DFT results

CrNi6Sb [P4/mmm], -0.8% uniaxial strain along [110] | PBEsol+DMFT | calculated Eg 0.00 eV
rhombohedral Sr2TeI2 [R-3m] | BEEF-vdW | elastic modulus C13 6.49 GPa | elastic modulus C33 15.71 GPa | elastic modulus C44 3.94 GPa | ν (Hill average) 0.275
orthorhombic Ag2CrO3 [Pnna] | r²SCAN | magnetic moment 0.33 μ_B/atom
monoclinic Mn2Fe5Ni3 [P2/m] | GGA-PBEsol (remark: doubtful) | heat of formation -0.02 eV/atom
β-BeO, uniaxial [100] strain of -2% | HSE | conduction-band effective mass 0.58 m₀
orthorhombic VSnO4 [Pmn2_1] | r²SCAN (remark: without LO-TO splitting) | ω_max(Γ) 760 1/cm
monoclinic C7H6As2 [P2_1] | HSE06+D3 | V/N 12.8 Å³/atom
tetragonal Zr4NO [I4_1md], ε = -3% along [001], all other strain components zero | LDA (remark: doubtful: the average over energy may be far from the value at the Fermi level itself, and can even change the other way) | density of states N(E) averaged over approximately EF ± 0.4 eV 0.506 states/eV per atom
TaMn2B [Cmcm] | r²SCAN | bulk modulus 298 GPa
hexagonal Hf5Ga3 [P6_3/mcm], +0.8% isotropic strain within the (0001) plane | optB88-vdW | density of states N(E) averaged over approximately EF ± 0.4 eV 0.768 states/eV per atom
rhombohedral PbB2SnO6 [R-3] | MACE-MPA-0 (machine-learned potential) | V/N 12.5 Å³/atom
tetragonal SrCuBr4 [I4/mcm] | HSE | maximum site-projected spin moment 0.551 μ_B
monoclinic CH5NS2 [Pc], under 4 GPa | HSE06+D3 | calculated Eg (direct) 2.271 eV
cubic LiNbIrAl [F-43m] | HSE | V/N 14.3 Å³/atom
TaSe2 [R-3m], +2.4% uniaxial strain along [1-100] | rSCAN | density of states N(E) averaged over approximately EF ± 0.2 eV 0.562 states/eV per atom | Fermi-surface average of vF 4.879 10⁵ m/s
orthorhombic NbPd6Cu [Amm2], +1% isotropic strain within the (010) plane | r²SCAN | V/N 14.9 Å³/atom